First-principles data

At the DFT-PBEsol level, Ta-site Sc (site 2 of 2) in monoclinic TaSi2C3 [Cm] (substitution level 1/6) shows a density of states within about 0.4 eV of the Fermi level of 0.229 states/eV per atom. According to DFT-r2SCAN, a neutral Al interstitial in Ba3Au4Al4 [I-42m] (33-atom cell) has a density of states within about 0.4 eV of the Fermi level of 0.490 states/eV per atom. According to AM05, Ga-site Cd (8-fold site) in triclinic SrLaGa2 [P-1] (substitution level 1/16) has a density of states within about 0.4 eV of the Fermi level of 0.878 states/eV per atom. At the DFT-r2SCAN level, a neutral S vacancy defect (site 1 of 2) in triclinic Y6BiAs2S3 [P-1] (cell size N_atoms = 36) shows a density of states within about 0.4 eV of the Fermi level of 0.340 states/eV per atom. According to DFT-r2SCAN, Ta-site Pd (site 1 of 2) in 4Hb-TaS2 [P6_3/mmc] (substitution level 1/12) has a density of states within about 0.4 eV of the Fermi level of 0.492 states/eV per atom. At the r²SCAN+D3(BJ)-ATM level, neutral O in an interstitial position in rhombohedral Ti2SbS [R3m] (cell size N_atoms = 52) shows a density of states within about 0.4 eV of the Fermi level of 0.648 states/eV per atom. At the DFT-HSE06 level, a neutral Ga vacancy defect (next to 2 N) in orthorhombic Ga4NP2Sb [Pmm2] (cell size N_atoms = 32) shows a density of states within about 0.4 eV of the Fermi level of 0.077 states/eV per atom. According to DFT-r2SCAN, trigonal ordered Ba0.5Ca0.5ZnGe [P-3m1] has a density of states within about 0.4 eV of the Fermi level of 0.200 states/eV per atom. At the DFT-PBEsol level, In-site Al (site 2 of 2) in monoclinic Ni6In2SnSb [P2] (substitution level 1/6) shows a density of states within about 0.4 eV of the Fermi level of 0.614 states/eV per atom. According to DFT-HSE06, Sn-site As in monoclinic AuAgSn4 [C2/m] (substitution level 1/16) has a density of states within about 0.4 eV of the Fermi level of 0.365 states/eV per atom. At the TM level, Ir-site In in cubic VIr3 [Pm-3m] (substitution level 1/24) shows a density of states within about 0.4 eV of the Fermi level of 0.679 states/eV per atom. At the DFT-PBEsol level, a neutral Ru vacancy defect in orthorhombic NbRuFePt [Pmmm] (cell size N_atoms = 32) shows a density of states within about 0.4 eV of the Fermi level of 0.841 states/eV per atom, a spin polarisation near the Fermi level of -24.72 %, a net spin moment of the cell of 13.41 μB and a largest spin moment on one atom of 1.990 μB. At the DFT (LDA) level, Mg-site Sn (site 2 of 3) in hexagonal Mg7In [P-6m2] (2.38% Sn doping) shows a density of states within about 0.4 eV of the Fermi level of 0.420 states/eV per atom. At the r²SCAN-L level, triclinic Pd3As [P1] shows a density of states within about 0.4 eV of the Fermi level of 0.439 states/eV per atom. According to DFT-HSE06, GeSi6C [Amm2] has a density of states within about 0.4 eV of the Fermi level of 0.047 states/eV per atom. According to DFT-r2SCAN, stannite-type Cu2MnGeSe4 has a density of states within about 0.4 eV of the Fermi level of 0.078 states/eV per atom, a spin polarisation near the Fermi level of 25.21 % and a largest spin moment on one atom of 4.406 μB. At the optB88-vdW level, a neutral Ta vacancy (next to 5 Si, 6 Ta and 4 V) in Ta5V5Si6 [Amm2] (32-atom cell) shows a density of states within about 0.4 eV of the Fermi level of 0.676 states/eV per atom. According to LAK, tetragonal MgPt4PdSb [P4/mmm] has a density of states within about 0.4 eV of the Fermi level of 0.369 states/eV per atom. According to HISS, tetragonal LaRhGa4SiGe [P4mm] has a density of states within about 0.4 eV of the Fermi level of 0.249 states/eV per atom, a shear modulus (Hill average) of 38.63 GPa, a Young's modulus (Hill average) of 103.0 GPa, a highest zone-centre vibration of the computed cell of 393.7 cm⁻¹, a Poisson's ratio (Hill average) of 0.333 and a longitudinal speed of sound in a polycrystal of 4.692 km/s. According to DFT-HSE06, Al substituting for Pt in Pt6Pd2B [Fm-3m] (1 in 24) has a density of states within about 0.4 eV of the Fermi level of 0.784 states/eV per atom. At the DFT-r2SCAN level, Ba-site Sr in C14 Laves phase BaMg2 (substitution level 1/12) shows a density of states within about 0.4 eV of the Fermi level of 0.761 states/eV per atom. According to DFT-HSE06, Pt-site Cd in orthorhombic NbPt2 [Immm] (substitution level 1/18) has a density of states within about 0.4 eV of the Fermi level of 0.410 states/eV per atom. According to DFT-r2SCAN, neutral B in an interstitial position in orthorhombic Fe2Pt [Pnma] (cell size N_atoms = 24) has a density of states within about 0.4 eV of the Fermi level of 0.651 states/eV per atom, a spin polarisation near the Fermi level of -57.62 %, a net spin moment of the cell of 49 μB and a largest spin moment on one atom of 3.142 μB. According to DFT-r2SCAN, a neutral Pd vacancy defect (8-fold site) in hexagonal Pd5Al3 [P6_3/mcm] (cell size N_atoms = 32) has a density of states within about 0.4 eV of the Fermi level of 0.340 states/eV per atom.